amorphous-phase InGaZnO4, O atom (bonded to 1 In and 2 Ga; 2.77 Å from the defect) at interstitial H (charge +1; as a hydroxyl; nearest metals Ga at 2.4 Å, In at 2.5 Å, In at 2.7 Å, In at 2.9 Å and In at 3.0 Å) by LAK on r2SCAN geometries (remark: such values missed their lab check; a learned potential made the glass) -> C_Q(¹⁷O) 5.00 MHz
R3m-phase InGaZnO4 doped on the Zn site at La/(La + Zn) = 25 at.% (3.1×10²¹ La atoms/cm³), Ga and Zn ordered into separate layers, periodic impurities in the neutral charge state, lattice vectors from r2SCAN before doping, SOC off by DFT-r2SCAN (remark: the same calculation in HSE06 missed its lab check) -> calculated ΔE_g (undoped host, same electron density, jellium background) -0.003 eV, shift of the absorption edge to higher energy in the dopant-free host with the same number of extra electrons in jellium 1.999 eV, electron effective mass from the plasma frequency (undoped host in jellium, same n) 0.656 m0, bare plasma energy of the jellium-doped host at the same electron density 2.54 eV
single Pb atom on freestanding pristine monolayer TaS2 in the 1H phase, at the site where it adsorbs by rev-vdW-DF2 -> Bader charge of Pb 0.98 e, Hirshfeld moment on Pb 0.00 Bohr magnetons, total magnetization 0 Bohr magnetons, shortest Pb-S distance 2.70 Å, shortest Pb-Ta distance 3.41 Å
TaC (space group No. 225), solute Si atoms, chemical potentials bounded by the elemental phases or spontaneous vacancy formation, competing compounds not considered by DFT-r2SCAN (remark: this method missed its lab check; this route is in doubt) -> equilibrium activation energy for diffusion by the Ta vacancy mechanism, relative to its most stable site (Ta-rich limit) 6.77 eV, activation energy for Ta-vacancy-mediated diffusion at equilibrium under C-rich conditions, referenced to the most stable site 6.14 eV